| Formula | Space group | observed | Method | Remark | Result |
|---|---|---|---|---|---|
| wurtzite BeO | - | zone-centre LO phonon 1097 cm⁻¹ (wurtzite (bromellite), E1) | r²SCAN+D3 | - | NAC-corrected ω_max at Γ 1123 cm-1 |
| Li2ZrF6 | P-31m | - | GGA-PBEsol | - | NAC-corrected ω_max at Γ 620 cm-1 |
| RbClO3 | R3m | - | GGA-PBE | - | NAC-corrected ω_max at Γ 974 cm-1 |
| rutile SnO2 | P42/mnm | - | r2SCAN meta-GGA | - | NAC-corrected ω_max at Γ 763 cm-1 |
| rocksalt EuSe | Fm-3m | zone-centre LO phonon 182 cm⁻¹ (cubic, 300 K, IR measurement) | HSE06 hybrid DFT | - | NAC-corrected ω_max at Γ 175 cm-1; Γ-point LO phonon wavenumber 175 cm-1 |
| Bi2Mo2O9 | P21/c | - | r²SCAN+D3 | D3 may have made this false | NAC-corrected ω_max at Γ 926 cm-1 |
| Be | P63/mmc | - | r²SCAN-L | the same as without the splitting, since it has no polar mode | NAC-corrected ω_max at Γ 709 cm-1 |
| AlB2-type MgB2 | P6/mmm | - | r²SCAN, harmonic | the same as without the splitting, since it is a metal in r²SCAN | NAC-corrected ω_max at Γ 709 cm-1 |
| zincite (ZnO) | - | zone-centre LO phonon 574 cm⁻¹ (wurtzite, A1, bulk sample, Raman spectroscopy) | GGA-PBEsol | - | NAC-corrected ω_max at Γ 537 cm-1 |
| olivine LiNiPO4 | - | - | r2SCAN meta-GGA | with HSE06's ε∞ | NAC-corrected ω_max at Γ 1178 cm-1 |
| zircon-type ScPO4 | I41/amd | - | revPBE | - | NAC-corrected ω_max at Γ 1136 cm-1 |
| rock-salt TiN | Fm-3m | - | optB88-vdW | the same as without the splitting, since it is a metal in optB88-vdW | NAC-corrected ω_max at Γ 515 cm-1 |
| fluorite-type SrCl2 | - | zone-centre LO phonon 228 cm⁻¹ (fluorite, single crystal, infrared) | r²SCAN+rVV10 | - | NAC-corrected ω_max at Γ 231 cm-1; Γ-point LO phonon wavenumber 231 cm-1 |
| scheelite LiYF4 | - | - | r²SCANh | - | NAC-corrected ω_max at Γ 591 cm-1 |
| tetragonal BiOI | P4/nmm | - | revPBE | it relaxed far from the starting structure | NAC-corrected ω_max at Γ 455 cm-1 |
| anatase TiO2 | I41/amd | - | r²SCAN+D4 | - | NAC-corrected ω_max at Γ 868 cm-1 |
| gahnite (ZnAl2O4) | - | - | revPBE | - | NAC-corrected ω_max at Γ 776 cm-1 |
| rutile ZnF2 | P42/mnm | - | HSEsol | - | NAC-corrected ω_max at Γ 531 cm-1 |
| diamond-cubic Ge | Fd-3m | zone-centre LO phonon 9.02 THz (diamond) | GGA-PBE | the same as without the splitting, since it has no polar mode | NAC-corrected ω_max at Γ 272 cm-1 |
| V2GeC | P63/mmc | - | HSEsol | the same as without the splitting, since it is a metal in HSEsol | NAC-corrected ω_max at Γ 691 cm-1 |
| tetragonal Na3SbS4 | - | - | r²SCAN0 | - | NAC-corrected ω_max at Γ 423 cm-1 |
| EuPd2Si2 | I4/mmm | - | r²SCAN, harmonic | the same as without the splitting, since it is a metal in r²SCAN | NAC-corrected ω_max at Γ 361 cm-1 |
| rocksalt CaS | - | zone-centre LO phonon 342 cm⁻¹ | r²SCAN+D3 | - | NAC-corrected ω_max at Γ 357 cm-1; Γ-point LO phonon wavenumber 357 cm-1 |
| covellite CuS | P63/mmc | - | BLYP | the same as without the splitting, since it is a metal in BLYP | NAC-corrected ω_max at Γ 390 cm-1 |
| KPb2Cl5 | P21/c | - | GGA-PBE | it relaxed far from the starting structure | NAC-corrected ω_max at Γ 217 cm-1 |
| NaI | Fm-3m | zone-centre LO phonon 180 cm⁻¹ (NaCl type, infrared reflection analysis) | r²SCAN+D4 | - | NAC-corrected ω_max at Γ 175 cm-1; Γ-point LO phonon wavenumber 175 cm-1 |
| Ta2AlC MAX phase | P63/mmc | - | PBE+D3 | the same as without the splitting, since it is a metal in PBE+D3 | NAC-corrected ω_max at Γ 677 cm-1 |
| C | Fd-3m | zone-centre LO phonon 1330 cm⁻¹ (diamond) | BLYP | - | NAC-corrected ω_max at Γ 1261 cm-1 |
| PbF2 | Fm-3m | zone-centre LO phonon 337 cm⁻¹ (fluorite, single crystal, 295 K) | HSE06 hybrid DFT | - | NAC-corrected ω_max at Γ 324 cm-1; Γ-point LO phonon wavenumber 324 cm-1 |
| B1 PbS | - | zone-centre LO phonon 25.4 meV (rock salt, 4 K) | r2SCAN meta-GGA | - | NAC-corrected ω_max at Γ 221 cm-1; Γ-point LO phonon wavenumber 221 cm-1 |
| rocksalt AgBr | Fm-3m | zone-centre LO phonon 138 cm⁻¹ (NaCl type) | r²SCANh | - | NAC-corrected ω_max at Γ 129 cm-1; Γ-point LO phonon wavenumber 129 cm-1 |
| cubic perovskite KTaO3 | - | - | revPBE+D3 | - | NAC-corrected ω_max at Γ 782 cm-1 |